Computed values

wurtzite AlN (P63mc), Li on Al's site next to S on N's site, charge 0, spin 1/2, about Cs symmetry, nucleus: N with 4 Al at 1.89 to 1.90 Å, 2.87 Å from the atom with the most spin, mean of 2 alike by DD-PBE0 on HSE06 geometries -> ¹⁴N isotropic hyperfine coupling constant 3.98 MHz, ¹⁴N dipolar HFCC A_dip (A∥ = A_iso + 2A_dip) 2.82 MHz, ¹⁴N NQCC 0.25 MHz, local spin population from Voronoi analysis 0.049 electrons